Simulation summary

An O atom (bonded to 1 Ga at 1.84 Å and 2 Hf at 2.07 to 2.25 Å; 2.6 Å from the defect's centre; 0.7 Å into the amorphous HfO2 from the interface) at an O vacancy (charge +2; 0.5 Å into the amorphous In3GaZn2O8 from the interface) in a stack of non-crystalline HfO2 layer over a non-crystalline In3GaZn2O8 underlayer was studied in HSE06 ΔSCF (remark: atoms' shifts narrowly missed their lab check; one small model of the interface; includes a wider rearrangement of the stack), where its O 1s chemical shift from the average binding energy in the bulk-like region of the amorphous HfO2 in the absence of the defect equals 0.86 eV.

Within PBE0-D3(BJ) on r2SCAN+rVV10 geometries, one Ar atom in amorphous MgSiO3 (at one cell's lowest site, centred 2.56 Å from the nearest atom of the undisturbed glass, closest contact Ar to Mg 2.56 Å) (remark: not checked against measurements; a learned potential made the glass; bonds of the glass change) is found to have an incorporation energy relative to the isolated gas species (negative if bound) of 0.31 eV.

Within HSE06 on r2SCAN geometries, an H atom (neighbours Ga at 1.61 Å (which has 3 O), In at 2.26 Å (5 O); nearest O at 2.65 and 2.67 Å) at an O vacancy holding one H (charge +1; as H on metal; the missing O was bonded to 3 In and 1 Ga; nearest metals Ga at 1.9 Å, In at 2.3 Å, In at 2.6 Å, In at 2.7 Å and Ga at 3.6 Å) in a-In-Ga-O (cation ratio In:Ga = 1:1) (remark: such values missed their lab check, which had only other elements; a learned potential made the glass) is found to have a ²H quadrupolar coupling constant (C_Q) of 0.068 MHz and a quadrupole asymmetry parameter η of 0.17.

A F_O-Zr_Y pair in cubic yttrium oxide (charge -1, spin 1/2, on the Y site with 6 O at a mean 2.28 Å, about C1 symmetry, nucleus: Y with 6 O at 2.24 to 2.38 Å, 3.71 Å from the atom with the most spin) was studied in PBEsol on HSE06 geometries (remark: hardly checked against measurements for such a metal; the orbital term is left out, and may be large; the isotropic part lacks core polarization), where its ⁸⁹Y isotropic hyperfine coupling constant equals -22.2 MHz and its Y-89 axial HFCC b (A∥ = a_iso + 2b) equals -2.72 MHz.

An O atom (bonded to 3 In and 1 Zn; 3.61 Å from the defect) at interstitial H (charge -1; as H on metal; nearest metals In at 1.9 Å, In at 1.9 Å, In at 2.5 Å, In at 3.1 Å and In at 3.4 Å) in a-In-Zn-O (cation ratio In:Zn = 2:1) was studied in r2SCAN (remark: such values missed their lab check; a learned potential made the glass; the structure isn't a minimum in HSE06; usually not the lowest form at this charge; includes a lasting rearrangement of the glass), where its ¹⁷O C_Q equals -2.78 MHz and its quadrupole asymmetry parameter η equals 0.22.

An O atom (bonded to 4 In; to 3 In without the defect; 2.65 Å from the defect) at interstitial H (charge -1; as H on metal; nearest metals In at 1.8 Å, In at 2.0 Å, In at 2.9 Å, In at 3.1 Å and In at 3.1 Å) in non-crystalline In2O3 was studied in r2SCAN (remark: such values missed their lab check; a learned potential made the glass; usually not the lowest form at this charge; includes a lasting rearrangement of the glass), where its ¹⁷O C_Q equals 1.96 MHz and its quadrupole asymmetry parameter η equals 0.70.

A Sr_Hf-Li_i pair in m-hafnium oxide (charge 0, spin 1/2, about C1 symmetry, nucleus: O with 1 O at 2.11 Å and 4 Hf at 2.17 to 2.70 Å, with the most spin) was studied in HSE06 (remark: this charge is never the stable one), where its local p-channel spin population (PAW-sphere projection) equals 0.462 electrons.

Within RPBE, vacancy-mediated gold diffusion on the cobalt sublattice in hcp cobalt [#194] (path: the lowest for long-range travel) (remark: a rival form or path lies close; this method missed its lab check) is found to have a lowest eigenvalue of the saddle-point elastic dipole tensor relative to the orientation-averaged ground state (positive for lattice expansion) of -1.9 eV, a middle principal value of the elastic dipole difference between the transition state and the orientational average of the ground state, positive for expansion of 2.8 eV and a largest principal value of the saddle-point elastic dipole tensor relative to the orientationally averaged ground-state dipole tensor (positive for lattice expansion) of 6.1 eV.

Within HSE06 on r2SCAN geometries, AlAs:Se (F-43m, [Se] = 1.4×10²¹ cm⁻³, 6.25% of the As sublattice) (periodic array of neutral dopants, at the undoped r2SCAN lattice, no spin-orbit coupling) (remark: not checked against measurements) is found to have a carrier group velocity at the Fermi surface divided by that of the pristine host band, corrected for the array's zone folding of 1.03, an unfolded spectral weight at the Fermi wave vector kF of 97 %, a site-projected band weight on Se (Fermi surface) of 4.2 % and a projection of the pristine host band onto the atom the dopant replaces, at the Fermi surface of 2.2 %.

Within r2SCAN, lithium diffusion via vacancies in Mo3Al [#223] (on Mo's site, paired with a vacancy of Mo) (remark: this method missed its lab check; an upper bound) is found to have an activation energy of diffusion at a fixed vacancy concentration of 2.66 eV.

The band of the O-H stretch of hydrogen-bonded OH bonded to Si (the lower in wavenumber of 2 such; one mode per cell) at the reacting site before the step Sn-O-H* + HfCl4 → Sn-O-HfCl3* + HCl (earlier: SnCl4 binds at O-H and loses Cl as HCl, then H2O replaces the grafted group's Cl with OH, releasing HCl (three times)) on Q³ α-cristobalite SiO2(101) surface (4.9 SiOH nm⁻²) (1.6 nm² cell) was studied in r2SCAN+rVV10, where its mean bond distance of the stretching bonds equals 0.982 Å, its Cartesian interatomic force constant along the bond equals 39.7 eV/Å² and its H···O H-bond distance equals 1.77 Å.

An In atom (bonded to 2 O at 2.15 to 2.21 Å and 2 As at 2.58 to 2.61 Å; 3.1 Å from the defect's centre; 0.6 Å into the In0.5Ga0.5As from the interface) at an O vacancy (charge +2; at the interface) in a stack of Al2O3 on the cation-terminated (001) face of In0.5Ga0.5As was studied in HSE06 ΔSCF (remark: atoms' shifts narrowly missed their lab check; one small model of the interface; the alloy is an ordered stand-in), where its ΔBE(In 3d) vs. the interior average of defect-free In0.5Ga0.5As equals 1.05 eV.